First-principles data

| crystal | system | method | remark | infrared intensity per cell for polarization perpendicular to the surface [km/mol] |
|---|---|---|---|---|
| OH-terminated α-cristobalite SiO2(101) with 4.9 single Si-OH groups per nm² | band of the O-H stretch of OH bonded to La (one mode per cell) at the reacting site before the step La-O-H* + HfCl4 → La-O-HfCl3* + HCl (earlier: LaCp3 binds at O-H and loses Cp as CpH, then H2O replaces the grafted group's Cp with OH, releasing CpH (twice)), 1.6 nm² surface cell | DFT-PBEsol | not checked against measurements; other bonds also changed, which the equation doesn't show | 70 |
| otherwise H-covered Si(111) | band of the Ge-Cl stretch of Cl bonded to Ge (one mode per cell) at the reacting site before the step Cl* + H* → HCl(g) (at two neighbouring top atoms (Ge-Cl and Ge-H)), 1.2 nm² cell | rev-vdW-DF2 | not checked against measurements | 13 |